Q: What does optB88-vdW//rev-vdW-DF2 give for adsorbed AlH3I on the Al-terminated γ-TiAl(110) surface (remark: the same calculation in rev-vdW-DF2 missed its lab check; a bond is so stretched that an adsorbate may be little more than its pieces)?
A: The energy of formation from Al(s), HI(g) and H2(g) is -2.73 eV.

Q: What does one-shot HSE06 on r2SCAN+rVV10 orbitals and geometries give for an M-phase (P21/c) Hf0.5Zr0.5O2 (-111) film with 6 layers of metal ions and vacuum on both sides (Hf and Zr in alternate planes, bare, doped with 1 Si for Hf per 44 Å² cell, dopants in the outermost cation layer) (remark: the same calculation in r2SCAN+rVV10 missed its lab check)?
A: The energy of segregation from the middle of the slab (negative if exothermic) is -1.178 eV per Si.

Task: estimate the r²SCAN result for a Ga atom (neighbours O at 1.81, 1.85 and 1.94 Å; nearest metal Zn at 2.99 Å; 1.82 Å from the defect) with the most spin in its sphere at an O vacancy (charge +1; the missing O was bonded to 1 In, 1 Ga and 2 Zn; nearest metals Ga at 1.8 Å, Zn at 2.1 Å, Zn at 2.5 Å, In at 2.6 Å and Ga at 3.5 Å) in amorphous InGaZnO4 quenched at 3 K/ps (remark: not checked against measurements; a learned potential made the glass; it may ionize in a larger cell; this method's Ga and In couplings were 30 to 70% too small in two measured radicals; the isotropic part lacks core polarization; this form is never the stable one in HSE06).
Answer: A_iso(⁶⁹Ga) 1354 MHz, smallest-magnitude ⁶⁹Ga A-tensor principal value 1302 MHz, ⁶⁹Ga hyperfine principal value (intermediate in magnitude) 1304 MHz and ⁶⁹Ga hyperfine tensor eigenvalue of greatest magnitude 1455 MHz

Task: estimate the r²SCAN result for an O atom (neighbours Zn at 1.93 Å (which has 3 O), Zn at 1.97 Å (4 O), Zn at 1.98 Å (3 O), Zn at 2.07 Å (4 O); 6.03 Å from the defect) at an O vacancy holding one H (charge 0; as H on metal; the missing O was bonded to 1 In, 1 Ga and 2 Zn; nearest metals Zn at 1.9 Å, Ga at 2.0 Å, In at 2.1 Å, Zn at 2.3 Å and Zn at 3.4 Å) in amorphous phase of In-Ga-Zn-O with 1:1:2 cation stoichiometry (remark: not checked against measurements; a learned potential made the glass; it may ionize in a larger cell; this form is never the stable one in HSE06).
Answer: A_iso(¹⁷O) -53.6 MHz, principal value of A(¹⁷O) with the smallest magnitude -45.8 MHz, intermediate-magnitude ¹⁷O A-tensor principal component -46.0 MHz and largest-magnitude ¹⁷O A-tensor principal component -68.9 MHz